First-principles data

| crystal | case | theory | remark | ¹⁷O quadrupole coupling constant (C_Q) [MHz] |
|---|---|---|---|---|
| amorphous InGaZnO4 (cooled at 3 K/ps) | O atom (bonded to 3 Ga; 3.06 Å from the defect) at an O vacancy (charge 0; the missing O was bonded to 2 In and 1 Zn; nearest metals Zn at 1.6 Å, In at 1.9 Å, In at 1.9 Å, Ga at 3.3 Å and Zn at 3.6 Å) | HSE06 on r2SCAN geometries | such values missed their lab check; a learned potential made the glass | 5.12 |